First-principles data

* Co4Cu3 in I4/mmm, -3% uniaxial strain along [100], other dimensions held: r2SCAN meta-GGA calculated VBM–CBM gap 0.00 eV
* LaInH6 in R-3m: r2SCAN meta-GGA ρ 4.933 g/cm^3, mean nearest-neighbour distance 1.982 angstrom, lattice parameter a 4.671 angstrom, lattice parameter c 13.89 angstrom, mean distance between the indium site and the 6 closest atoms 1.896 angstrom
* SrMoWS6 in C2/m: HSE06 hybrid DFT relative energy E_rel (reference: C2 ordering) 2.322 meV per atom
* Y3LuC3 in Cc, on the lattice of LuSc3C3: HSE06 hybrid DFT conduction-band effective mass 0.09 m_e